{"formula": "amorphous mixed oxide of indium, gallium and zinc in the atomic proportions 5:1:6", "case": "O atom (bonded to 2 In and 2 Zn; to 2 In and 1 Zn without the defect; 3.50 Å from the defect) at an O vacancy holding one H (charge +1; as H on metal; the missing O was bonded to 2 In and 2 Zn; nearest metals Zn at 2.0 Å, In at 2.2 Å, Zn at 2.2 Å, In at 2.3 Å and Ga at 3.7 Å)", "xc": "DFT-r2SCAN", "remark": "such values missed their lab check; a learned potential made the glass", "¹⁷O QCC (C_Q) [MHz]": -3.42, "asymmetry parameter η of the electric field gradient tensor": 0.75}
{"formula": "gaseous NbBr2", "case": "name: niobium dibromide", "xc": "r2SCAN-D4//ωB97X-D3(BJ)", "remark": "the doublet is spin-contaminated, so the true gap may differ much", "doublet–quartet electronic energy gap (ED − EQ) [eV]": 0.52}
{"formula": "C15 Bi2Rb", "case": "at the r2SCAN equilibrium geometry", "xc": "DFT-PBEsol", "remark": "without dispersion, so weakly bound layers or chains may lie too far apart", "Sharvin conductance per unit area through the (001) plane [×10¹⁵ S/m²]": 0.496, "Sharvin conductance per unit area through the (110) plane [×10¹⁵ S/m²]": 0.502, "Sharvin conductance per unit area through the (111) plane [×10¹⁵ S/m²]": 0.451}
{"formula": "theta-alumina", "sg": "C2/m", "case": "interstitial hydrogen atom (H_i), charge 0, spin 1/2, about Cs symmetry, nucleus: O with 3 Al at 1.77 to 1.87 Å, 2.21 Å from the atom with the most spin, mean of 2 alike", "xc": "DD-PBE0 on HSE06 geometries", "remark": "this charge is never the stable one", "¹⁷O A_iso [MHz]": -39.3, "¹⁷O axial hyperfine parameter b with A∥ = a + 2b [MHz]": -7.26, "¹⁷O quadrupolar coupling constant CQ [MHz]": 2.94, "∫(ρ↑ − ρ↓) dV over the atom's Voronoi cell [electrons]": 0.040}
{"formula": "AlEt3 adsorbed on Si(100)-(2×1), with one H on each dimer atom", "case": "intact molecule, surface coverage 0.85 nm^-2", "xc": "ωB97M-V//r2SCAN+rVV10", "remark": "not checked against measurements; counts from the monomer, though the vapour can be largely dimers", "adsorption energy (negative if bound) [eV]": -0.78}
{"formula": "pristine, atomically flat bcc Mo(411)", "case": "1×1 lateral periodicity", "xc": "LAK + Boltzmann transport", "remark": "the same calculation in r2SCAN missed its lab check", "diffusivity of surface scattering, 1 - p (0 if perfectly specular)": 0.557, "surface-scattering contribution to the resistivity–thickness product per surface, thick-film limit, averaged over current directions [μΩ cm nm]": 7.20, "one surface's contribution to (ρ − ρ0)d in a thick film with current along [01-1] [μΩ cm nm]": 8.42, "one surface's contribution to (ρ − ρ0)d in a thick film with current along [1-2-2] [μΩ cm nm]": 5.97, "pre-relaxation diffuseness 1 - p of electron scattering (0 if perfectly specular)": 0.530, "resistivity increase due to surface scattering times film thickness, per surface, for thick films with specularity set to zero [μΩ cm nm]": 12.94}
{"formula": "Ru(0001) slab with H adatoms in threefold fcc sites at full monolayer coverage", "case": "C atom (in C4HF6; bonded to H and 2 C, and to Ru of the surface) of reacted hexafluorobutadiene (turned into C4HF6 (with H from the slab, on Ru)), surface concentration Γ = 0.99 nm⁻²", "xc": "r2SCAN+rVV10", "remark": "other products may be lower", "r(C-H) [Å]": 1.09, "shortest C–C bond [Å]": 1.46, "longest C–C bond length [Å]": 1.52, "bond length between adsorbate C and surface Ru [Å]": 2.25, "height along the surface normal, measured from the adsorbate-free slab's topmost heavy atom [Å]": 2.4}
{"formula": "zinc oxide", "case": "substitutional carbon impurity at the oxygen site (C_O), neutral defect with 2 unpaired electrons", "xc": "DFT-r2SCAN", "C displacement from the ideal lattice site [Å]": 0.02}
{"formula": "IGZO", "sg": "P2/m", "case": "interstitial hydrogen atom neighboring an oxygen interstitial (H_i–O_i), cation-ordered structure, total magnetic moment 1 μB for q = +2 and 0 μB for q = +1, metastable configuration at q = +1", "xc": "HISS", "remark": "the pair isn't bound at some charges; this method missed its lab check", "charge-state transition level (1+/2+) referenced to the VBM [eV]": 0.99, "charge-state transition level (1+/2+) under the CBM [eV]": 3.05}
{"formula": "rutile TiO2–SiO2 with (001) superlattice ordering", "case": "sublayers of 7 and 1 cation planes, respectively, stress-free C2/m structure", "xc": "DD-PBE0 on r2SCAN+rVV10 geometries", "remark": "not checked against measurements", "calculated bandgap energy [eV]": 3.05}
{"formula": "a-Si3N4 with 4.3 NH2/nm² and 4.3 NH/nm²", "case": "reaction N-[C2H6ClSi]* + MoCl5 → N-MoCl4* + [C2H6ClSi]Cl at a full inhibitor layer of dichlorodimethylsilane (bound by SiMe2Cl2 + H* → SiC2H6Cl* + HCl; 2.6 per nm²), less one molecule per cell,, 10 Pa gas pressure, 1.16 nm² cell", "xc": "transition-state theory on optB88-vdW//r2SCAN+rVV10", "remark": "not checked against measurements; a structure isn't fully relaxed; from a constrained structure, not a true saddle; its edge-sharing tetrahedra may be unusually reactive; one patch of a glass that a learned potential made; the final products' energy is unknown; the slab has a lower form; with estimated vibrations", "log10 of the net rate per site in s⁻¹ at 250 °C, ignoring competing reactions": -31.8, "log10 of the net rate per site in s⁻¹ at 400 °C, ignoring competing reactions": -25.2, "log10 of the net rate per site in s⁻¹ at 550 °C, ignoring competing reactions": -20.9}
{"formula": "SiO2(101) (α-cristobalite, single SiOH: 4.9 nm⁻²)", "case": "C atom (in C6H19GaN3; bonded to 3 H and N; C-N 1.44 Å; one of 4 alike) of reacted Ga(NMe2)3 (turned into C6H19GaN3 (with H from the slab, on O)), surface concentration Γ = 0.61 nm⁻²", "xc": "PBEsol ΔSCF on r2SCAN+rVV10 geometries", "remark": "not checked against measurements; other products may be lower", "core-level C 1s binding-energy shift (relative to C bonded to 3 H and N in gaseous Ga(NMe2)3) [eV]": 0.27}
{"formula": "gas-phase reaction Zn(C2H5)F → Zn(C2H5) + F", "xc": "ωB97M(2)//PBE0-D3(BJ)", "remark": "not checked against measurements", "ΔrH(298 K) [kJ mol⁻¹]": 535.1}
{"formula": "oxidative attack of Br2 on the Ge–Te bond of the GeH2(OH)–TeGeH3 cluster model of GeTe in water", "case": "1 M etchant, +3 explicit H2O, multi-step oxidation", "xc": "LC-ωPBE-D3(BJ)/SMD//B3LYP-D4", "remark": "this method missed its lab check; in ωB97M-V/SMD it lies below a neighboring minimum, so is no barrier from that side", "free energy of the Te–Br bond-forming transition state TS1 relative to the isolated reactants at 25 °C [kJ mol⁻¹]": 24.0}
{"formula": "elementary step Ir(cyclo[CH2CHCHCHCHCH])(ads) → Ir(ads) + cyclo[CH2CHCHCHCHCH](ads) on the Ir(211) surface", "xc": "RPBE//rev-vdW-DF2", "remark": "a lower path, on which other bonds change too, may exist", "forward activation barrier from the adsorbed reactant [eV]": 1.07}
{"formula": "gaseous WO(OH)4", "xc": "PBE0-D3(BJ)", "minimum W-O distance from the central atom to a ligand [Å]": 1.684, "maximum centre–ligand W–O bond distance [Å]": 1.927, "IAO atomic charge at the W center [e]": 2.06, "net Bader charge on the W center [e]": 3.11}